Relaxed structures from a DFT study of Pb on Zn's site in ZnO (P63mc)

They can include metastable forms and reference structures, such as a clean host or a free molecule. Learned potentials proposed many of the starting structures, and made any amorphous part.

A periodic cell (O70PbZn69), relaxed in HSE06:
140
Lattice="0 11.2078 -5.2115 8.0885 -8.4059 -5.2115 -8.0885 -8.4059 -5.2115" pbc="T T T"
O 0.013 -9.343 -13.665
O 0.003 -3.73 -13.656
Zn -0.015 -7.493 -13
Zn -1.592 -4.703 -13.034
Zn 1.617 -4.645 -12.997
Zn -3.202 -1.952 -13.039
Zn -0.003 -1.865 -13.03
Zn 3.235 -1.876 -13.019
O -1.594 -10.288 -11.084
O 3.236 -7.475 -11.066
O -3.237 -7.436 -11.088
O -1.614 -4.668 -11.059
O -3.246 -1.875 -11.059
O -0.008 -1.857 -11.052
O -1.629 0.939 -11.055
O 0.004 -13.074 -11.041
O 1.615 -10.287 -11.029
O -0.012 -7.482 -11.03
O 1.618 -4.657 -11.025
O 3.235 -1.868 -11.041
O 1.62 0.929 -11.05
O 4.85 0.929 -11.05
O -4.854 0.933 -10.633
Zn -0.007 -14.94 -10.423
Zn 1.623 -12.152 -10.411
Zn -1.621 -12.141 -10.429
Zn 0.001 -9.348 -10.41
Zn -1.62 -6.532 -10.417
Zn 1.621 -6.544 -10.447
Zn -3.231 -3.746 -10.425
Zn -0.009 -3.727 -10.432
Zn 3.235 -3.73 -10.403
Zn -1.634 -0.93 -10.431
Zn 1.616 -0.935 -10.423
Zn 4.854 -0.935 -10.422
Zn 0.002 1.865 -10.438
Zn 3.235 1.876 -10.441
Zn 6.468 1.865 -10.438
Zn -4.853 -0.999 -10.327
Zn -6.523 1.9 -10.32
Zn -3.185 1.899 -10.321
O -3.004 -9.197 -8.565
O 3.235 -9.337 -8.454
O 1.623 -6.539 -8.466
O 4.847 -6.539 -8.466
O 0 -3.721 -8.461
O 6.47 -3.721 -8.461
O -1.631 -0.937 -8.454
O -0.013 1.848 -8.463
O 6.483 1.847 -8.463
O 3.235 1.868 -8.47
O 1.591 4.602 -8.462
O 4.88 4.602 -8.462
O 1.622 -12.152 -8.435
O -1.626 -12.14 -8.444
O 0.054 -9.336 -8.44
O -4.853 -6.538 -8.444
O -1.582 -6.486 -8.445
O -6.472 -3.74 -8.447
O -3.235 -3.74 -8.447
O 3.235 -3.729 -8.426
O -4.853 -0.976 -8.364
O 1.621 -0.932 -8.441
O 4.85 -0.932 -8.441
O -6.505 1.89 -8.356
O -3.201 1.89 -8.356
O -4.853 4.668 -8.441
O -1.621 4.676 -8.444
Zn 1.604 -4.677 -7.854
Zn 4.866 -4.677 -7.854
Zn -4.853 0.931 -7.857
Pb -4.852 -10.287 -7.769
Zn -1.548 -10.268 -7.82
Zn 1.645 -10.284 -7.816
Zn 4.826 -10.284 -7.816
Zn 0.009 -7.467 -7.832
Zn 3.235 -7.469 -7.837
Zn -3.192 -7.401 -7.815
Zn -4.853 -4.664 -7.817
Zn -1.605 -4.638 -7.806
Zn -6.485 -1.885 -7.786
Zn -3.221 -1.885 -7.786
Zn -0.007 -1.862 -7.843
Zn 3.235 -1.863 -7.813
Zn 6.478 -1.862 -7.844
Zn -1.603 0.913 -7.789
Zn 1.62 0.949 -7.849
Zn 4.85 0.949 -7.849
Zn -0.026 3.703 -7.823
Zn 3.235 3.729 -7.828
Zn -3.235 3.76 -7.786
Zn -1.616 6.54 -7.819
Zn 1.583 6.454 -7.827
O -0.008 -7.478 -5.851
O 3.235 -7.468 -5.857
O 6.479 -7.478 -5.851
O 1.587 -4.689 -5.88
O 4.884 -4.689 -5.88
O -0.023 -1.882 -5.872
O 1.619 0.969 -5.876
O -6.475 -7.477 -5.837
O -3.232 -7.477 -5.837
O -4.853 -4.681 -5.838
O -1.622 -4.668 -5.829
O -3.233 -1.882 -5.817
O 3.236 -1.868 -5.815
O -1.606 0.924 -5.818
O -3.236 3.749 -5.814
O -0.004 3.738 -5.848
O 3.235 3.743 -5.846
O -1.61 6.549 -5.84
O 1.627 6.532 -5.848
O 0.011 9.345 -5.844
Zn 3.235 -3.791 -5.311
Zn 1.578 -0.905 -5.299
Zn 4.893 -0.905 -5.3
Zn -4.853 -6.547 -5.208
Zn -1.611 -6.534 -5.212
Zn 1.614 -6.547 -5.226
Zn 4.857 -6.547 -5.226
Zn -3.242 -3.746 -5.2
Zn 0.003 -3.736 -5.217
Zn -4.853 -0.93 -5.225
Zn -1.619 -0.943 -5.199
Zn -3.239 1.862 -5.235
Zn 0.002 1.874 -5.206
Zn 3.235 1.874 -5.218
Zn -1.61 4.679 -5.22
Zn 1.613 4.66 -5.214
Zn 0.015 7.476 -5.219
O 3.235 -4.029 -3.366
O 1.387 -0.792 -3.351
O -3.24 -3.746 -3.223
O 0.008 -3.735 -3.232
O -1.672 -0.931 -3.228
O -0.036 1.92 -3.234
Zn -0.07 -1.863 -2.608
Zn -1.627 0.939 -2.621
Zn 1.575 1.004 -2.604
Zn -0.013 3.768 -2.594

A periodic cell (O70PbZn69, charge +2), relaxed in HSE06:
140
Lattice="0 11.2078 -5.2115 8.0885 -8.4059 -5.2115 -8.0885 -8.4059 -5.2115" pbc="T T T"
O 0.008 -9.333 -13.635
O 0.005 -3.737 -13.649
Zn 0.008 -7.459 -12.998
Zn -1.595 -4.677 -13.021
Zn 1.618 -4.668 -13.002
Zn -3.111 -1.899 -13.011
Zn 0.023 -1.875 -13.019
Zn 3.212 -1.875 -13.019
O -3.231 -7.457 -11.063
O -3.253 -1.871 -11.061
O -4.864 0.927 -11.058
O -1.638 0.923 -11.055
O 1.618 0.928 -11.056
O 4.874 0.923 -11.055
O 0.01 -13.086 -11.047
O -1.613 -10.273 -11.045
O 1.618 -10.277 -11.037
O 0.006 -7.465 -11.027
O 3.229 -7.465 -11.028
O -1.619 -4.658 -11.045
O 1.618 -4.669 -11.021
O -0.005 -1.877 -11.041
O 3.241 -1.877 -11.041
Zn 0.011 -14.948 -10.415
Zn -1.588 -12.137 -10.429
Zn 1.618 -12.143 -10.414
Zn 0.005 -9.337 -10.418
Zn -1.616 -6.53 -10.427
Zn 1.618 -6.532 -10.388
Zn -3.233 -3.74 -10.412
Zn 0.002 -3.739 -10.398
Zn 3.233 -3.739 -10.398
Zn -4.783 -0.889 -10.357
Zn -1.612 -0.938 -10.425
Zn 1.618 -0.939 -10.434
Zn 4.848 -0.938 -10.425
Zn -0.009 1.838 -10.447
Zn 3.245 1.838 -10.446
Zn -6.471 1.879 -10.397
Zn -3.234 1.875 -10.415
Zn 6.47 1.875 -10.415
O -1.588 -12.13 -8.45
O -3.211 -9.318 -8.458
O -4.856 -6.537 -8.453
O -1.636 -0.945 -8.453
O 1.618 -0.939 -8.454
O 4.872 -0.945 -8.453
O -0.007 1.83 -8.465
O 3.243 1.831 -8.465
O 1.618 4.57 -8.482
O 1.618 -12.139 -8.439
O 0.004 -9.337 -8.443
O 3.231 -9.337 -8.443
O -1.621 -6.529 -8.449
O 1.618 -6.526 -8.392
O 4.856 -6.529 -8.449
O -6.471 -3.731 -8.433
O -3.252 -3.734 -8.446
O 0.002 -3.738 -8.401
O 3.234 -3.738 -8.401
O 6.487 -3.734 -8.446
O -4.861 -0.928 -8.424
O -6.471 1.872 -8.432
O -3.245 1.868 -8.442
O 6.48 1.868 -8.442
O -4.858 4.669 -8.438
O -1.613 4.672 -8.447
O 4.848 4.672 -8.446
Pb 1.618 6.537 -7.896
Zn -1.604 -10.264 -7.819
Zn 1.618 -10.273 -7.824
Zn 4.839 -10.264 -7.819
Zn -4.817 -10.148 -7.797
Zn -0.018 -7.477 -7.837
Zn 3.253 -7.477 -7.837
Zn -3.231 -7.448 -7.817
Zn -4.854 -4.678 -7.802
Zn -1.639 -4.671 -7.833
Zn 1.618 -4.663 -7.796
Zn 4.875 -4.671 -7.833
Zn -6.471 -1.869 -7.788
Zn -3.242 -1.876 -7.802
Zn 6.477 -1.876 -7.802
Zn -0.006 -1.847 -7.841
Zn 3.241 -1.847 -7.841
Zn -4.861 0.947 -7.786
Zn -1.639 0.913 -7.826
Zn 1.618 0.917 -7.826
Zn 4.875 0.913 -7.826
Zn -0.091 3.637 -7.806
Zn 3.325 3.637 -7.806
Zn -3.258 3.729 -7.81
Zn -1.742 6.507 -7.8
O -1.622 0.949 -5.852
O 0.004 3.745 -5.855
O 3.231 3.744 -5.855
O -6.471 -7.484 -5.847
O -3.249 -7.477 -5.841
O -0.025 -7.489 -5.843
O 3.261 -7.489 -5.843
O 6.485 -7.477 -5.841
O -4.863 -4.68 -5.835
O -1.646 -4.678 -5.842
O 4.881 -4.678 -5.842
O -3.241 -1.867 -5.834
O -0.006 -1.836 -5.849
O 3.241 -1.836 -5.849
O 1.618 0.949 -5.848
O -3.234 3.748 -5.834
O -1.6 6.535 -5.849
O 1.618 6.538 -5.821
O 0.011 9.333 -5.847
O 1.618 -4.667 -5.715
Zn 1.618 -6.608 -5.353
Zn -0.062 -3.697 -5.349
Zn 3.297 -3.697 -5.348
Zn -4.865 -6.542 -5.203
Zn -1.638 -6.546 -5.224
Zn 4.874 -6.547 -5.223
Zn -3.266 -3.731 -5.218
Zn -4.858 -0.931 -5.207
Zn -1.639 -0.911 -5.226
Zn 1.618 -0.913 -5.229
Zn 4.874 -0.911 -5.226
Zn -3.238 1.876 -5.216
Zn -0.006 1.859 -5.213
Zn 3.242 1.859 -5.213
Zn 1.618 4.585 -5.154
Zn -1.621 4.666 -5.201
Zn -0.07 7.517 -5.146
O -0.085 -3.686 -3.269
O 3.32 -3.686 -3.268
O -3.265 -3.725 -3.24
O -1.642 -0.913 -3.247
O 1.617 -0.944 -3.242
O 0.003 1.869 -3.242
Zn -0.036 -1.742 -2.586
Zn -1.622 0.957 -2.606
Zn 1.618 0.951 -2.607
Zn 0.001 3.728 -2.59

A periodic cell (O70PbZn69, charge +2), relaxed in HSE06:
140
Lattice="0 11.2078 -5.2115 8.0885 -8.4059 -5.2115 -8.0885 -8.4059 -5.2115" pbc="T T T"
O 0.016 -9.338 -13.658
O 0.009 -3.737 -13.655
Zn 0.006 -7.48 -13.015
Zn -1.596 -4.691 -13.039
Zn 1.626 -4.658 -12.999
Zn -3.145 -1.968 -13.019
Zn 0.023 -1.876 -13.022
Zn 3.235 -1.867 -13.003
O 0.014 -13.081 -11.053
O -1.59 -10.282 -11.055
O -3.23 -7.441 -11.061
O -1.614 -4.655 -11.064
O -3.24 -1.86 -11.067
O -1.636 0.93 -11.062
O 1.628 -10.284 -11.048
O 0.005 -7.471 -11.046
O 3.235 -7.476 -11.038
O 1.624 -4.663 -11.029
O -0.001 -1.857 -11.046
O 3.235 -1.868 -11.023
O -4.853 0.933 -11.034
O 1.612 0.924 -11.042
O 4.858 0.924 -11.042
Zn -0.001 -14.937 -10.416
Zn -1.597 -12.151 -10.436
Zn 1.629 -12.147 -10.416
Zn 0.03 -9.335 -10.431
Zn -1.597 -6.516 -10.439
Zn 1.623 -6.535 -10.42
Zn -3.229 -3.746 -10.426
Zn 0.002 -3.729 -10.429
Zn 3.235 -3.73 -10.389
Zn -4.853 -1.02 -10.367
Zn -1.615 -0.939 -10.414
Zn 1.62 -0.937 -10.399
Zn 4.851 -0.937 -10.399
Zn -6.541 1.912 -10.358
Zn -3.166 1.912 -10.358
Zn 0.005 1.863 -10.426
Zn 3.235 1.862 -10.435
Zn 6.465 1.863 -10.426
O -3.151 -9.29 -8.481
O 0.029 -9.329 -8.452
O -4.854 -6.549 -8.454
O -1.594 -6.517 -8.459
O -6.468 -3.735 -8.454
O -3.239 -3.735 -8.454
O -0.003 -3.728 -8.45
O 6.474 -3.728 -8.45
O -0.019 1.856 -8.454
O 3.235 1.862 -8.455
O 6.489 1.856 -8.454
O 1.61 4.632 -8.466
O 4.86 4.632 -8.466
O -1.623 -12.14 -8.447
O 1.622 -12.144 -8.439
O 3.235 -9.338 -8.44
O 1.622 -6.535 -8.444
O 4.849 -6.535 -8.444
O 3.235 -3.724 -8.393
O -4.853 -0.929 -8.435
O -1.634 -0.933 -8.447
O 1.619 -0.936 -8.402
O 4.852 -0.936 -8.402
O -6.463 1.874 -8.425
O -3.243 1.874 -8.426
O -4.853 4.673 -8.434
O -1.627 4.669 -8.443
Pb -4.854 -10.276 -7.898
Zn -1.494 -10.305 -7.801
Zn 1.641 -10.281 -7.809
Zn 4.829 -10.281 -7.809
Zn 0.014 -7.463 -7.82
Zn 3.235 -7.472 -7.825
Zn -3.199 -7.346 -7.798
Zn -4.853 -4.653 -7.819
Zn 1.6 -4.676 -7.838
Zn 4.871 -4.676 -7.838
Zn -1.614 -4.647 -7.818
Zn -6.47 -1.876 -7.803
Zn -3.237 -1.876 -7.803
Zn -0.022 -1.869 -7.834
Zn 3.235 -1.862 -7.797
Zn 6.493 -1.869 -7.834
Zn -4.853 0.933 -7.789
Zn -1.624 0.925 -7.804
Zn 1.612 0.954 -7.842
Zn 4.859 0.954 -7.842
Zn -3.244 3.748 -7.787
Zn -0.022 3.715 -7.827
Zn 3.235 3.719 -7.827
Zn 1.527 6.438 -7.807
Zn -1.641 6.53 -7.811
O -0.004 3.751 -5.853
O 1.622 6.546 -5.856
O 0.018 9.336 -5.851
O -6.46 -7.479 -5.848
O -3.247 -7.479 -5.848
O -0.021 -7.484 -5.845
O 3.235 -7.478 -5.846
O 6.491 -7.484 -5.845
O -4.853 -4.682 -5.848
O -1.632 -4.675 -5.842
O 1.592 -4.688 -5.844
O 4.878 -4.688 -5.844
O -3.246 -1.878 -5.837
O -0.028 -1.876 -5.844
O -1.623 0.935 -5.835
O 1.611 0.965 -5.85
O -3.242 3.743 -5.817
O 3.235 3.751 -5.849
O -1.617 6.549 -5.835
O 3.235 -1.866 -5.716
Zn 3.235 -3.807 -5.354
Zn 1.555 -0.895 -5.35
Zn 4.915 -0.896 -5.349
Zn 1.608 -6.568 -5.236
Zn 4.862 -6.568 -5.236
Zn -4.854 -6.527 -5.187
Zn -1.617 -6.531 -5.204
Zn -3.247 -3.741 -5.204
Zn -0.021 -3.745 -5.225
Zn -4.853 -0.936 -5.203
Zn -1.649 -0.929 -5.22
Zn -3.241 1.871 -5.208
Zn -0.022 1.89 -5.227
Zn 3.235 1.888 -5.23
Zn -1.62 4.678 -5.217
Zn 1.611 4.66 -5.214
Zn -0.003 7.467 -5.202
O 3.235 -3.837 -3.272
O 1.532 -0.884 -3.27
O -3.24 -3.738 -3.228
O 0.005 -3.734 -3.237
O -1.648 -0.923 -3.241
O -0.025 1.889 -3.248
Zn -0.125 -1.9 -2.589
Zn -1.632 0.943 -2.609
Zn 1.581 1.06 -2.587
Zn -0.004 3.759 -2.607

A periodic cell (O70PbZn69, charge +1, net moment 1 μB), relaxed in HSE06:
140
Lattice="0 11.2078 -5.2115 8.0885 -8.4059 -5.2115 -8.0885 -8.4059 -5.2115" pbc="T T T"
O 0.014 -9.341 -13.661
O 0.007 -3.736 -13.656
Zn -0.003 -7.486 -13.009
Zn -1.596 -4.696 -13.036
Zn 1.622 -4.655 -13
Zn -3.175 -1.957 -13.028
Zn 0.01 -1.872 -13.027
Zn 3.235 -1.873 -13.013
O -1.593 -10.284 -11.068
O -3.233 -7.442 -11.073
O -1.614 -4.663 -11.062
O -3.242 -1.869 -11.062
O -1.631 0.933 -11.057
O 0.008 -13.078 -11.048
O 1.622 -10.286 -11.04
O -0.002 -7.477 -11.039
O 3.235 -7.476 -11.043
O 1.621 -4.663 -11.029
O -0.004 -1.859 -11.05
O 3.235 -1.869 -11.035
O 1.616 0.926 -11.046
O 4.854 0.926 -11.046
O -4.853 0.932 -10.855
Zn -0.004 -14.939 -10.42
Zn -1.609 -12.146 -10.432
Zn 1.626 -12.15 -10.415
Zn 0.016 -9.342 -10.422
Zn -1.608 -6.525 -10.429
Zn 1.62 -6.539 -10.427
Zn -3.23 -3.747 -10.425
Zn -0.002 -3.729 -10.43
Zn 3.235 -3.732 -10.399
Zn -1.623 -0.936 -10.422
Zn 1.618 -0.937 -10.413
Zn 4.853 -0.937 -10.413
Zn 0.004 1.863 -10.43
Zn 3.235 1.868 -10.437
Zn 6.466 1.863 -10.43
Zn -4.853 -1.01 -10.349
Zn -6.531 1.905 -10.342
Zn -3.175 1.904 -10.343
O -3.074 -9.244 -8.521
O -1.589 -6.504 -8.453
O 1.622 -6.537 -8.451
O 4.849 -6.537 -8.451
O -6.47 -3.737 -8.45
O -3.237 -3.737 -8.45
O -0.001 -3.726 -8.455
O 6.472 -3.725 -8.455
O -0.016 1.852 -8.457
O 3.235 1.864 -8.461
O 6.487 1.852 -8.457
O 1.602 4.619 -8.463
O 4.869 4.619 -8.463
O -1.622 -12.142 -8.445
O 1.622 -12.148 -8.438
O 0.04 -9.333 -8.447
O 3.235 -9.338 -8.444
O -4.853 -6.543 -8.449
O 3.235 -3.729 -8.415
O -4.853 -0.947 -8.403
O -1.632 -0.935 -8.45
O 1.619 -0.934 -8.426
O 4.852 -0.934 -8.425
O -6.478 1.877 -8.395
O -3.228 1.877 -8.396
O -4.853 4.669 -8.438
O -1.625 4.67 -8.444
Pb -4.855 -10.28 -7.834
Zn -1.523 -10.288 -7.811
Zn 1.641 -10.283 -7.812
Zn 4.829 -10.283 -7.812
Zn 0.011 -7.466 -7.825
Zn 3.235 -7.471 -7.829
Zn -3.197 -7.378 -7.808
Zn -4.853 -4.66 -7.818
Zn 1.604 -4.675 -7.843
Zn 4.867 -4.675 -7.843
Zn -1.61 -4.644 -7.813
Zn -6.477 -1.88 -7.796
Zn -3.23 -1.88 -7.796
Zn -0.014 -1.866 -7.838
Zn 3.235 -1.863 -7.809
Zn 6.484 -1.866 -7.838
Zn -4.853 0.931 -7.805
Zn -1.615 0.919 -7.798
Zn 1.616 0.949 -7.844
Zn 4.855 0.949 -7.844
Zn -0.022 3.71 -7.825
Zn 3.235 3.722 -7.827
Zn -3.24 3.751 -7.789
Zn 1.556 6.448 -7.817
Zn -1.629 6.533 -7.816
O 1.592 -4.688 -5.859
O 4.878 -4.688 -5.859
O -0.025 -1.879 -5.857
O 1.614 0.964 -5.862
O -0.004 3.743 -5.85
O 1.624 6.537 -5.85
O -6.468 -7.478 -5.842
O -3.239 -7.478 -5.842
O -0.014 -7.482 -5.847
O 3.235 -7.474 -5.849
O 6.485 -7.482 -5.847
O -4.853 -4.682 -5.843
O -1.626 -4.672 -5.837
O -3.24 -1.88 -5.828
O 3.235 -1.867 -5.785
O -1.616 0.929 -5.828
O -3.239 3.743 -5.818
O 3.235 3.745 -5.847
O -1.614 6.547 -5.838
O 0.013 9.339 -5.846
Zn 3.235 -3.794 -5.326
Zn 1.57 -0.904 -5.321
Zn 4.9 -0.904 -5.32
Zn 1.611 -6.558 -5.231
Zn 4.86 -6.558 -5.231
Zn -4.853 -6.538 -5.199
Zn -1.614 -6.533 -5.208
Zn -3.244 -3.744 -5.203
Zn -0.009 -3.74 -5.221
Zn -4.853 -0.936 -5.21
Zn -1.634 -0.937 -5.211
Zn -3.238 1.867 -5.216
Zn -0.01 1.882 -5.218
Zn 3.235 1.879 -5.224
Zn -1.616 4.677 -5.218
Zn 1.612 4.659 -5.214
Zn 0.005 7.47 -5.211
O 3.235 -3.934 -3.315
O 1.454 -0.837 -3.31
O -3.24 -3.742 -3.227
O 0.004 -3.736 -3.234
O -1.659 -0.927 -3.236
O -0.029 1.902 -3.242
Zn -0.096 -1.882 -2.599
Zn -1.629 0.94 -2.613
Zn 1.579 1.028 -2.596
Zn -0.008 3.762 -2.602
